DFT results

amorphous 1:3:2 indium-gallium-zinc oxide, O atom (bonded to 2 Ga and 1 Zn; 2.69 Å from the defect) at an O vacancy (charge +2; the missing O was bonded to 3 Ga; nearest metals Ga at 1.9 Å, Ga at 1.9 Å, Ga at 2.4 Å, Zn at 2.7 Å and Zn at 3.1 Å) | LAK on r2SCAN geometries (remark: such values missed their lab check; a learned potential made the glass) | quadrupole coupling C_Q of ¹⁷O: 5.76 MHz
amorphous 1:1:2 indium-gallium-zinc oxide, O atom (bonded to 3 In and 1 Zn at 2.01 to 2.27 Å), melt-quench model no. 3, without defects | DFT (r2SCAN) (remark: such values missed their lab check; a learned potential made the glass) | quadrupole coupling C_Q of ¹⁷O: -1.69 MHz | field-gradient asymmetry η: 0.82